Crystal & System & Method & Remark & Reaction energy (to the separated products) [eV] & Reaction energy (to the adsorbed products, before desorption) [eV] & Desorption energy of the gaseous product [eV] \\
\hline
otherwise hydrogen-terminated Si(001) 2x1 surface & reaction Cl* + H* → HCl(g) (recombinative desorption; both atoms leave one Si atom) with both atoms from the first of two neighbouring top atoms that aren't dimerised (SiH-Cl and GeH-H), 2.36 nm² slab cell & HSE06-D3(BJ)//r2SCAN+rVV10 & not checked against measurements & 2.33 & 2.03 & 0.30 \\